Calculated properties

r2SCAN+rVV10 predicts that one HCl molecule in P-doped silica glass (PSG, atomic P/Si = 1/8, Si₃₂P₄O₇₄ supercell) (at one cell's lowest site, centred 2.96 Å from the nearest atom of the undisturbed glass, closest contact H to O 1.76 Å) (remark: not checked against measurements; the glass is a bond-switching model; for the intact gas, which may also react with the glass) has a binding energy of the dissolved species in the host (free gas as zero, negative if bound) of -0.52 eV and a vibrational zero-point contribution to the solution energy E_sol of 0.06 eV.

DFT-r2SCAN gives an In atom (with a share of the trapped electrons; neighbours O at 2.11, 2.24, 2.30 and 2.32 Å; nearest metal Zn at 2.89 Å; 1.76 Å from the defect) at an O vacancy (charge 0; the missing O was bonded to 1 In, 1 Ga and 1 Zn; nearest metals Ga at 1.7 Å, In at 1.8 Å, Zn at 2.5 Å, Zn at 3.3 Å and Zn at 3.5 Å) in In-Ga-Zn oxide (amorphous, 1:3:6 metal atomic ratio) (remark: not checked against measurements; a learned potential made the glass; with the core hole its sign may differ) an initial-state indium 1s core-electron binding energy minus its mean value in the film without defects of 0.38 eV and an initial-state In 1s core-level binding energy shift relative to the same atom in the defect-free structure of 0.47 eV.

LAK on r2SCAN geometries gives an H atom (neighbours In at 1.85 Å (which has 5 O), In at 1.93 Å (5 O); nearest O at 2.48 and 2.60 Å) at interstitial H (charge -1; as H on metal; nearest metals In at 1.8 Å, In at 1.9 Å, In at 2.6 Å, Zn at 3.2 Å and In at 3.6 Å) in amorphous InGaZnO4 (cooled at 270 K/ps) (remark: such values missed their lab check, which had only other elements; a learned potential made the glass; usually not the lowest form at this charge) a C_Q (e²qQ/h) of ²H of 0.057 MHz and an EFG asymmetry parameter η of 0.40.

CCSD(T)//ωB97X-D3(BJ) predicts that the gas-phase dissociative ionization e⁻ + 2-C4F6 → CF3CCCF2 + F⁺ + 2 e⁻ (parent molecule: hexafluoro-2-butyne) has a thermodynamic threshold energy at 0 K of 22.33 eV.

optB88-vdW//rev-vdW-DF2 predicts that the reaction Al(CH3)3Cl* → Al(CH3)3* + Cl* on Al-terminated Al3Ti(110) (remark: this method puts whole depositions too far uphill) has a reaction energy for separately adsorbed reactants and products of -0.13 eV.

r2SCAN+rVV10 predicts that 1.5 HF/nm² adsorbed on fluorinated α-Al₂O₃(0001) with an initial bridging-F coverage of 15.3 nm⁻² (1.37 nm² cell) (remark: a rebuilt layer, which a real surface needn't reach) has a valence band edge of the slab, referenced to the vacuum level of -7.93 eV and a lowest empty electronic level of the slab, measured from vacuum of -1.20 eV.

PBEsol ΔSCF on r2SCAN+rVV10 geometries gives a Cl atom (bonded to 3 Ir of the surface; one of 2 alike) of reacted SOCl2 (split into OS (on Ir) and 2 × Cl (on Ir)) on adsorbate-free Ir(111) (coverage 0.98 per nm²) (remark: not checked against measurements; other products may be lower) a Cl 2p3/2 binding energy shift relative to Cl bonded to S in gas-phase SOCl₂ (work function of the adsorbate-free surface added) of -1.95 eV.

r2SCAN+rVV10 gives the Al(111) surface carrying 4.8 adsorbed nitrogen atoms per nm², with no termination before adsorption (0.83 nm² cell) (remark: a rebuilt layer, which a real surface needn't reach; from a provisional projection) a mean ICOHP for N-Al pairs where the added N binds to 3 Al of -6.56 eV and a mean N-Al bond order (ICOBI) for added N bonded to 3 Al of 0.78.

r2SCAN+rVV10//rev-vdW-DF2 predicts that N₂H₄* → 2 NH₂* on Ru(101̄5) (remark: the same calculation in rev-vdW-DF2 missed its lab check) has an Ea from the adsorbed reactant of 0.39 eV and a transition-state energy relative to the gas-phase reactant of -1.85 eV.

RPBE on rescaled rev-vdW-DF2 geometries predicts that the Ni_Si defect 0.6 Å beneath the Co/Si-terminated (100) surface of CoSi (remark: the same calculation in rev-vdW-DF2 missed its lab check on pure metals; the clean slab may be magnetic) has a substitutional incorporation energy of Ni from its ferromagnetic elemental solid, with the displaced Si placed in solid Si of 1.46 eV.

r2SCAN+rVV10 predicts that an Al atom (in CH3AlCl; bonded to C and Cl, and to 3 N of the surface) of the adsorbed product of the step N-H* + AlMe2Cl → N-AlMeCl* + CH4 on β-Si3N4(0001) with 6.0 NH2 and 6.0 NH per nm² (coverage 0.67 per nm²) (remark: the product may have lower forms) has a bond distance R(Al–C) of 1.99 angstrom, a bond distance R(Al–Cl) of 2.23 angstrom, a shortest Al–N bond length to the surface of 1.86 angstrom, a maximum Al–N bond distance to the substrate of 2.24 angstrom and a height z (z = 0 at the top heavy atom of the adsorbate-free surface) of 0.2 angstrom.

DFT-r2SCAN gives Al–vacancy pair on the V sublattice in vanadium trialuminide [No. 139] (D022 structure) (remark: this method missed its lab check on diffusion in compounds; uses lower magnetic states in which it wasn't relaxed) an in-plane migration energy Em (⊥ c) of 4.08 eV, a Q⊥c (formation plus migration), stoichiometric crystal at 300 °C of 7.43 eV, a c-axis migration barrier of 4.66 eV, an Ea of diffusion along [001], formation energy included, stoichiometric material at 300 °C of 8.02 eV and an activation energy for c-axis migration, measured from the lowest-lying metastable configuration on the path of 4.35 eV.

HISS predicts that the Hᵢ-Fᵢ complex in α-quartz silicon(IV) oxide [No. 154] (net spin 1 μB at charge +1 and 0 μB at charge 0, in a metastable form at charge +1) has a configuration-coordinate difference ΔQ between the q = +1 and q = 0 equilibrium geometries of 3.29 amu^½ Å and a maximum displacement of any atom between the q = +1 and q = 0 geometries of 0.26 angstrom.

optB88-vdW//rev-vdW-DF2 predicts that adsorbed CH₃CHNCH₃ on Ni/Si-terminated NiSi(111) (remark: the same calculation in rev-vdW-DF2 missed its lab check) has an Ead (negative = bound) of -2.23 eV and a formation energy referenced to gas-phase CH₄, NH₃ and H₂ of 1.18 eV.

DFT-HSE06 predicts that tetragonal HfO₂ (P42/nmc) with Ce on 12.5% of cation sites in a layer-by-layer filling of adjacent cation planes normal to the polar phase's c axis (stress-free, Hf28Ce4O64 cell) (remark: not checked against measurements; the tetragonal cell is distorted, and is tetragonal only on average) has a direction-averaged optical permittivity of 4.61.

rev-vdW-DF2//r2SCAN+rVV10 gives the reaction Hf* + 4 F* + SiH4(g) → Hf vacancy + HfHF3(g) + SiH3F(g) at a top Hf atom (originally bonded to 6 F) on HfF₄(100) facet (1.52 nm² cell) (remark: r2SCAN+rVV10 missed its lab check on which materials etch) an overall energy of reaction per atom etched of 3.67 eV.